Calculated properties

Within rev-vdW-DF2, the band of the symmetric Si-N stretch of N bonded to two C and Si (mixed with the Si-C stretch of CH3 bonded to Si; symmetric N-C stretch of CH3 bonded to N; one mode per cell) at the reacting site after the step O-H* + SiMe2(NMe2)2 → O-SiMe(NMe2)2* + CH4 on alpha-cristobalite SiO₂ (101) surface carrying 4.9 × 10¹⁴ single silanols/cm² (simulation cell of 1.6 nm²) (remark: such values missed their lab check in r2SCAN+rVV10; the product may have lower forms; less sure, as it couples to atoms that were held) is found to have an ω_harm of 555 1/cm. Within r²SCAN+rVV10, the band of the Hf-O stretch of O bonded to three Hf (mixed with the antisymmetric Hf-O stretch of O bonded to three Hf; the lower in wavenumber of 2 such; one mode per cell) at the reacting site after the step O-H* + O-HfCl3* → (O)2HfCl2* + HCl (earlier: HfCl4 binds at O-H and loses Cl as HCl; one surface proton had also moved) on hydroxylated monoclinic HfO2(001), with 7.6 bridging OH per nm² (1.1 nm² cell) (remark: such values missed their lab check in r2SCAN+rVV10; the product may have lower forms; less sure, as it couples to atoms that were held) is found to have an ω_harm of 412 1/cm.